one zirconium atom on an unsupported GaS monolayer with one sulfur vacancy on the upper side | r2SCAN+rVV10 (remark: not checked against measurements; may not be converged; leaving the opening costs more; a lower state that displaces an atom of the sheet isn't counted) | energy barrier for passing through the monolayer from its lowest-energy site 1.52 eV
zinc-blende InP (F-43m), Be on In's site next to O on P's site, charge 0, C3v symmetry, local vibrational mode: the highest of 8, 2-fold degenerate | HSE06 at r2SCAN's lattice | vibrational wavenumber in the harmonic approximation using a cell with 64 sites and a single k point 561 cm^-1
amorphous In-Ga-Zn oxide (In:Ga:Zn = 1:1:2), O atom (bonded to 3 In and 1 Ga; 3.61 Å from the defect) at interstitial H (charge -1; as H on metal; nearest metals Zn at 1.6 Å, Ga at 1.8 Å, Zn at 2.9 Å, Ga at 3.0 Å and Ga at 3.3 Å) | LAK on r2SCAN geometries (remark: such values missed their lab check; a learned potential made the glass; usually not the lowest form at this charge; includes a lasting rearrangement of the glass) | ¹⁷O quadrupolar coupling constant C_Q 1.89 MHz
(0001)-oriented α-quartz (SiO₂) with 9.7 × 10¹⁴ geminal surface hydroxyls per cm², etch step (*O)SiF3 + SF4(g) → *OSF3 + SiF4(g) (SF4 breaking the last Si-O back bond; once the site has reacted with 1 HF), computational cell spanning 1.44 nm² in the surface plane | transition-state theory on rev-vdW-DF2//r2SCAN+rVV10 (remark: r2SCAN+rVV10 missed its lab check on barriers; the saddle may be that of another motion) | log base 10 of the number of barrier crossings per second per open site from the gas at 25 °C and 1 Torr -19.5 | log base 10 of the number of barrier crossings per second per open site from the gas at 250 °C and 1 Torr -10.9 | log base 10 of the number of barrier crossings per second per open site from the gas at 600 °C and 1 Torr -6.1 | log10 of the first-order rate constant in s⁻¹ for crossing the barrier, starting from an intermediate, at 25 °C -10.2 | log10 of the first-order rate constant in s⁻¹ for crossing the barrier, starting from an intermediate, at 250 °C 0.0 | log10 of the first-order rate constant in s⁻¹ for crossing the barrier, starting from an intermediate, at 600 °C 5.3
short-circuited Ir(111)/Hf₀.₅Zr₀.₅O₂(111)/Ir(111) capacitor with the film in the ferroelectric Pca2_1 phase, 6 cation planes thick, ordered alloy, fcc Ir strained to fit the film, abrupt single-domain model, polarization counted from cubic fluorite, polarized from bottom to top, with one O vacancy just under cation plane 6 from the bottom (by its place in the cubic fluorite), on a site that is threefold in the bulk, one per 45 Å², neutral cell | PBEsol with a finer k-mesh on r2SCAN+rVV10 geometries (remark: not checked against measurements; the vacancy moved to another sort of site, and these values are for that one) | uncorrected E_vac relative to O₂ at 0 K 3.14 eV
amorphous Si₃N₄ terminated with 4.3 F atoms and 4.3 NH groups per nm², etch step (*N)2(*NH)SiF + H2O(g) → (*N)2SiF(OH)···*NH2 (H2O adding across the Si-N back bond (to *NH)), Si site, starting neighbours F 1.59 Å, N 1.69 Å, N 1.80 Å, N 1.84 Å, 1.16 nm² surface cell | RPBE//r2SCAN+rVV10 (remark: r2SCAN+rVV10 missed its lab check on barriers; its edge-sharing tetrahedra may be unusually reactive; one patch of a glass that a learned potential made; one site of one small amorphous model; the surface is metastable, as it has a lower form) | reaction barrier measured from the adsorbed initial state 2.02 eV | ΔE‡ measured from the separated reactants 1.83 eV
wurtzite gallium mononitride (#186), fluorine–manganese defect pair (Fᵢ–Mn_{Ga}), lowest-energy configuration for each charge state | DD-r2SCAN (remark: not checked against measurements) | (+/0) CTL above the VBM 0.67 eV | linear pressure coefficient of ε(+1/0) − E_VBM 3 meV/GPa | linear pressure coefficient of E_CBM − ε(+1/0) 35 meV/GPa
wurtzite aluminium nitride (#186), hydrogen–magnesium defect pair (Hᵢ–Mg_{Al}), charge +1, spin 1/2, about Cs symmetry, nucleus: Al with 4 N at 1.89 Å, 2.9 Å from the atom with the most spin | DD-PBE0 on HSE06 geometries | ²⁷Al quadrupolar coupling constant 1.00 MHz | N↑ − N↓ in the atom's Voronoi cell -0.004 electrons
elemental silicon (#227), substitutional Mn on the Si site at a perfect 60° dislocation, Burgers vector 1/2⟨110⟩, line along ⟨110⟩, glide plane (111), core structure: glide set, with a 5/7 ring and its core atoms paired along the line, one defect per 15.4 Å of line | r²SCAN (remark: this method missed its lab check) | defect–dislocation interaction energy, attraction counted as positive, Fermi energy 0.21 eV above the valence band edge 1.38 eV | defect–dislocation interaction energy, attraction counted as positive, Fermi energy 0.34 eV above the valence band edge 1.38 eV
amorphous multicomponent oxide with In, Ga and Zn cations in a mole ratio of 2:1:2, O atom (of a hydroxyl; neighbours Zn at 2.00 Å (which has 4 O), Zn at 2.05 Å (4 O), Zn at 2.06 Å (4 O); H at 0.980 Å; 0.98 Å from the defect) at interstitial H (charge -1; as a hydroxyl; nearest metals Zn at 2.3 Å, Zn at 2.4 Å, In at 2.4 Å, Zn at 2.5 Å and Ga at 3.3 Å) | r²SCAN (remark: such values missed their lab check; a learned potential made the glass; it may ionize in a larger cell; metals trap two of the electrons, and in HSE06 such forms are almost never as stable as charge +1) | ¹⁷O quadrupolar coupling constant C_Q -5.30 MHz | asymmetry parameter of the nuclear quadrupole interaction 0.29
4H-carborundum, vanadium incorporated on the silicon sublattice, lowest-energy configuration for each charge state | DD-r2SCAN (remark: not checked against measurements) | (0/-) CTL above the VBM 2.07 eV | linear pressure coefficient of ε(0/-1) − E_VBM 16 meV/GPa | linear pressure coefficient of E_CBM − ε(0/-1) -13 meV/GPa
ceria (CeO2) (Fm-3m), Cr on Ce's site | DD-RSH-CAM (remark: a charge may not be stable; less sure for a partly filled d or f shell; r2SCAN misplaces the host's 4f levels; this method missed its lab check) | (2+/0) CTL above the VBM 1.55 eV | (2+/0) CTL below the CBM 3.58 eV